Calculations on an O atom (bonded to 1 In, 1 Ga and 1 Zn; 3.65 Å from the defect) at interstitial H (charge -1; as a hydroxyl; nearest metals Zn at 2.5 Å, Zn at 2.5 Å, Zn at 3.2 Å, Ga at 3.6 Å and In at 3.6 Å) in low-density amorphous structure of InGaZnO₄ at 4.75 grams per cubic centimetre with r²SCAN (remark: such values missed their lab check; a learned potential made the glass; metals trap two of the electrons, and in HSE06 such forms are almost never as stable as charge +1) yield a quadrupole coupling C_Q of ¹⁷O of 4.22 MHz and a field-gradient asymmetry η of 0.25.